First-principles data

Zn2SiO4 (amorphous), reaction Zn-O + H2O → Zn-OH + H-O of one molecule with one Zn-O bond, at one 1.9 Å bond picked as typical, with the attacked Zn bonded to 4 O, and the leaving O to 1 Si and 2 Zn at angles of 113° and 119° to the bond, before the molecule comes / r²SCAN+rVV10 (remark: a learned potential made the glass) / Bader charge of the attacked Zn 1.34 e / Bader charge of the leaving O -1.48 e
InGaZnO4 (amorphous), reaction Zn-O + H2O → Zn-OH + H-O of one molecule with one Zn-O bond, at one 1.99 Å bond picked for a low product, with the attacked Zn bonded to 4 O, and the leaving O to 1 Ga, 1 Zn and 1 In at angles of 100° and 116° to the bond, before the molecule comes / r²SCAN+rVV10 (remark: a learned potential made the glass) / Bader charge of the attacked Zn 1.28 e / Bader charge of the leaving O -1.27 e